compound	symmetry	functional	remark	energy of mixing from YC2 and LaC2 in the I4/mmm structure [meV/atom]
La3YC8	Immm, #71	TPSS	doubtful: it includes the strain energy of another functional's geometry	24.05